At the hybrid DFT (HSE06) level, W on Hf's site in HfO2 in Pca21 (remark: some electrons of W_Hf(-6) may be the host's own; W_Hf(-6) may not be converged; the host may rearrange around W_Hf(-6)) shows a net spin moment at charge -6 of 0 Bohr magnetons.